Simulation summary

NC–Si–Si–CN dimers at +1% strain by DFT-PBE -> E_strain + E_steric 0.48 eV per dimer, ionization energy 8.47 eV
H–Si(NH)–S–Si–Cl dimers at +0.5% strain by DFT-PBE -> E_strain + E_steric 1.50 eV per dimer, ionization energy 5.34 eV
Si(O)–O–Si dimer terminated by HO (left) and CH3 (right) under +0.5% strain by DFT-PBE -> E_strain + E_steric 0.54 eV per dimer
H3C–Si(O)(O)–O–Si–H dimers at −1.5% strain by DFT-PBE -> E_strain + E_steric 0.56 eV per dimer, ionization energy 4.19 eV
Cl–Si–Si(O)–Cl dimers by DFT-PBE -> E_strain + E_steric 1.06 eV per dimer, ionization energy 5.71 eV
H–Si–O–Si(O)–F dimers by DFT-PBE -> E_strain + E_steric 0.60 eV per dimer, ionization energy 5.87 eV
H3CO–Si–Si(O)–SH dimers at +1% strain by DFT-PBE -> E_strain + E_steric 0.94 eV per dimer, ionization energy 4.55 eV
S-bridged dimer HO–Si–S–Si(O)(O)–OH (strain ε = +0.5%) by DFT-PBE -> E_strain + E_steric 0.44 eV per dimer, ionization energy 4.52 eV
H–Si(O)(O)–CH2–Si–CH3 dimers by DFT-PBE -> E_strain + E_steric 1.24 eV per dimer, ionization energy 3.93 eV
surface of H3C–Si(O)–O–Si(NH)–OH dimer units by DFT-PBE -> E_strain + E_steric 1.27 eV per dimer, ionization energy 4.91 eV
Cl–Si–Si–NH2 surface dimer under −1% strain by DFT-PBE -> E_strain + E_steric 0.02 eV per dimer, ionization energy 4.68 eV
Br-Si-NH-Si-H dimer structure by DFT-PBE -> E_strain + E_steric 0.18 eV per dimer, ionization energy 4.64 eV
NC–Si(O)(O)–O–Si–H dimers at +1% strain by DFT-PBE -> E_strain + E_steric 0.63 eV per dimer, ionization energy 6.80 eV
H–Si–O–Si(O)–OCH3 dimers at +2% strain by DFT-PBE -> E_strain + E_steric 0.44 eV per dimer, ionization energy 4.05 eV
oxygen-bridged dimer H2N–Si–O–Si(O)–H by DFT-PBE -> E_strain + E_steric 0.63 eV per dimer
Si–Si(O)(O) dimer capped with H on the left and OCH3 on the right at a strain of −0.5% by DFT-PBE -> E_strain + E_steric 0.72 eV per dimer, ionization energy 3.96 eV
H3CO–Si(O)(O)–CH2–Si–Br surface dimer at a strain of +1% by DFT-PBE -> E_strain + E_steric 1.25 eV per dimer
H3CO–Si(O)–O–Si(O)–Br dimers at +1% strain by DFT-PBE -> E_strain + E_steric 1.16 eV per dimer
surface with H-Si-O-Si(O)(O)-OCH3 dimer units by DFT-PBE -> E_strain + E_steric 0.31 eV per dimer, ionization energy 4.14 eV
surface of H2N–Si–Si(NH)–Br dimers strained by +1.5% by DFT-PBE -> E_strain + E_steric 0.94 eV per dimer, ionization energy 4.69 eV
HS–Si(O)–NH–Si–CN dimers at +0.5% strain by DFT-PBE -> E_strain + E_steric 1.05 eV per dimer
−1.5% strained surface of H–Si–Si(O)(O)–F dimers by DFT-PBE -> E_strain + E_steric 0.74 eV per dimer, ionization energy 5.42 eV
NC–Si–Si(NH)–CH3 dimers at −2% strain by DFT-PBE -> E_strain + E_steric 1.25 eV per dimer, ionization energy 5.49 eV
oxygen-bridged dimer H3C–Si(O)–O–Si–Cl on a surface strained by +1% by DFT-PBE -> E_strain + E_steric 0.67 eV per dimer, ionization energy 4.75 eV